First-principles data

Task: estimate the r²SCAN result for orthorhombic Ba₂Al₉ (space group Cmcm, no. 63).
Answer: net spin moment 0.00 μB/atom

Q: What does r2SCAN+rVV10 give for rhombohedral HgCd₃Se₈ (space group R-3, no. 148)?
A: The net spin moment is 0.00 μB/atom.

Q: What does HSE06+D3 give for rhombohedral SrIn₂Se₄ (space group R-3m, no. 166)?
A: The enthalpy of formation is -1.05 eV per atom.

Task: estimate the r²SCAN result for the orthorhombic CoNi₂Si₃ (001) surface (space group Cmmm, no. 65).
Answer: surface energy γ 1.82 J m⁻²

Task: estimate the r2SCAN+rVV10 result for SrPr2Al2O7 (space group I4/mmm).
Answer: interband spacing to the next-higher band at the electron band edge 1.85 eV, minimum VB1–VB2 splitting over states near the VBM 0.00 eV, m_h* along the lightest direction 0.95 mₑ, abs(E_v↑ − E_v↓) 0.00 eV and splitting between the top two valence bands at the VBM 0.02 eV

Task: estimate the r2SCAN+rVV10 result for orthorhombic Ca₃AlAs₃ (space group Pnma, no. 62).
Answer: crystallographic density D_x 3.63 g/cm^3, energy relative to competing phases -28 meV per atom and cohesive energy E_c 4.07 eV per atom

Q: What does r²SCAN give for tetragonal CuZn₃S₄ (space group I-42m, no. 121)?
A: The calculated E_g is 0.00 eV.

Q: What does r2SCAN+U give for orthorhombic PbTe₂O₇ (space group P2₁2₁2₁, no. 19)?
A: The volume is 15.2 Å³/atom.

Task: estimate the r²SCAN result for the (10-12) surface of InAlO3 (space group P63/mmc).
Answer: surface energy γ 1.46 J m⁻²

Task: estimate the r²SCAN result for the (10-10) surface of TaWC2 (space group P63/mmc).
Answer: work function φ 4.94 eV

Task: estimate the GGA-PBEsol result for the orthorhombic NaLaTa₂O₇ (100) surface (space group Imma, no. 74).
Answer: surface energy γ 1.17 J m⁻²

Task: estimate the r2SCAN+rVV10 result for the rhombohedral Hf₉C₈O₂ (0001) surface (space group R-3m, no. 166).
Answer: surface energy γ 0.48 J m⁻²

Task: estimate the r2SCAN+rVV10 result for B8 MgTe.
Answer: net spin moment 0.00 μB/atom

Q: What does r²SCAN give for the hexagonal Zr₃W₂Si₃C (21-30) surface (space group P6₃/mcm, no. 193)?
A: The work function φ is 4.45 eV.

Task: estimate the HSE result for CsTiReN4 (space group R-3m).
Answer: calculated E_g 2.20 eV

Task: estimate the r²SCAN result for orthorhombic Gd₂HfO₅ (space group Cmcm, no. 63).
Answer: net spin moment 0.00 μB/atom